formula  system  method  remark  result
low-cristobalite SiO2 (101) facet terminated by single silanols at 4.9/nm²  surface Si atom (bonded to 3 O, and to O of the adsorbate; 1.4 Å below the adsorbate-free surface's top heavy atom) beside the adsorbed product of the step OH* + MeSO3H → O3SMe* + H2O, adsorbed at an areal density of 0.61/nm²  r2SCAN+rVV10  the product may have lower forms  d(Si–O) 1.60 angstrom; substrate–adsorbate bond distance d(Si–O) 1.66 angstrom
Si(100)-(2×1) with one OH and one H coadsorbed on each dimer in a non-alternating arrangement along the row  surface Si atom (bonded to O and Si, and to 2 O of the adsorbate; 0.4 Å below the adsorbate-free surface's top heavy atom) beside reacted RuO4 (split into O2Ru (on Si) and 2 × O (on Si)), adsorbed at an areal density of 0.85/nm²  r2SCAN+rVV10  other products may be lower  d(Si–O) 1.63 angstrom; bonded Si–Si distance 2.41 angstrom; length of the shortest silicon–oxygen bond to the adsorbate 1.63 angstrom; longest Si–O bond length to the adsorbate 1.68 angstrom